## an O dangling bond (backed by two Hf) near the interface of amorphous HfO2 on monolayer WS2, 1.2 Å into the amorphous HfO2 from interface 2
HSE06+D3(BJ) results
remark: one site in one model; shallow levels aren't counted; the defect moves or rebonds away from this site
stable defect charge at E_F = E_V of 1L-WS2: 1 e
energetically most favourable defect charge with the Fermi level at the CB edge of a single WS2 layer: -1 e